Calculated properties

With PBEsol, we obtain for neutral V(Pt) (site 5 of 5) in Y3Pt12Ga intermetallic [P4/mmm] (simulation box of 32 atoms) a DOS within ~0.4 eV of EF of 0.602 states/eV per atom. With HSE06, we obtain for a neutral Ge interstitial in La6GeAs3S2 [P-1] (36-atom cell) a DOS within ~0.4 eV of EF of 0.250 states/eV per atom. Calculations on AlIn3P4 [Cmce] with r²SCAN yield a DOS within ~0.4 eV of EF of 0.242 states/eV per atom. With HSE06, we obtain for YRhAl4Ge2 (yttrium rhodium aluminum germanide) [R-3m] a DOS within ~0.4 eV of EF of 0.207 states/eV per atom. Calculations on Mn2Fe4PdNi5 [P2/m] with optPBE-vdW yield a DOS within ~0.4 eV of EF of 1.124 states/eV per atom, a spin polarization near the Fermi level of 7.30 % and a maximum local spin moment of 2.667 μ_B. With BEEF-vdW, we obtain for Fe3Al intermetallic [Fm-3m] a DOS within ~0.4 eV of EF of 0.959 states/eV per atom, a spin polarization near the Fermi level of -45.50 % and a maximum local spin moment of 2.410 μ_B. In experiments on it, the ordered moment is 1.46 μB (D03, for Fe, 298 K, A site, neutron diffraction). With PBEsol, we obtain for Ag(Cu) (next to 8 Cu and 4 Rh) in RhNiCu6 intermetallic [P4/mmm] (1 of 24 replaced) a DOS within ~0.4 eV of EF of 0.791 states/eV per atom. With r²SCAN, we obtain for Li substituting for Si (next to 4 Si and 4 Zr) in ZrSi2 [C2/c] (1 in 20) a DOS within ~0.4 eV of EF of 0.226 states/eV per atom. Calculations on neutral Ge(W) (next to 3 Ge and 7 Si) in W3GeSi5 [Fmm2] (simulation box of 27 atoms) with HSE06 yield a DOS within ~0.4 eV of EF of 0.182 states/eV per atom. With LDA, we obtain for AgS2 (silver sulfide) [Pa-3] a DOS within ~0.4 eV of EF of 0.446 states/eV per atom. Calculations on Al(Zn) (next to 4 Ca and 4 Sr) in ordered Sr0.5Ca1.5Zn [P4mm] (1 of 8 replaced) with PBEsol yield a DOS within ~0.4 eV of EF of 0.816 states/eV per atom. Calculations on neutral V(Cu) (next to 4 Al, 3 Cu and 4 Ir) in Ir2Cu3Al3 intermetallic [P3m1] (simulation box of 32 atoms) with LDA yield a DOS within ~0.4 eV of EF of 0.380 states/eV per atom.